formula, space group, method, total magnetic moment per atom [μ_B/atom]
KNbSe2, P63/mmc, r2SCAN+rVV10, 0.0
chalcopyrite CdSnP2, I-42d, HSE06, 0.0
CuAlP2Se6, R3, vdW-DF-cx, 0.0
Sc2Ti2N3, C2/m, r2SCAN, 0.0